Computed values

compound	space group	theory	remark	electronic thermal conductivity by Wiedemann Franz at 300 K [W/(m K)]	bulk over shear modulus	longitudinal sound speed [km/s]	transverse sound speed [km/s]	mean sound speed [km/s]	Debye temperature [K]	minimum lattice thermal conductivity [W/(m K)]
L12 GeNi<sub>3</sub>	#221	r2SCAN	metallic, and in good metals electrons carry most of the heat	19	2.19	6.08	3.24	3.62	485	1.4